Calculated properties

| compound | case | functional | remark | binding energy Eb of the gallium 2p3/2 level with respect to the vacuum level of the surface without adsorbates (calibrated to one measured line) [eV] |
|---|---|---|---|---|
| clean amorphous InGaZnO4 | surface Ga atom (bonded to 4 O, and to F of the adsorbate; 1.9 Å below the adsorbate-free surface's top heavy atom) beside reacted CF2 (split into CF (on Ga and O) and F (on Ga and Zn)), areal coverage of 0.86 per square nanometer | r²SCAN ΔSCF on r²SCAN+rVV10 geometries | its lab check passed, but had no case like this; one small patch, and a learned potential made the glass; its calibration, in a metal, may not carry over; other products may be lower | 1123.76 |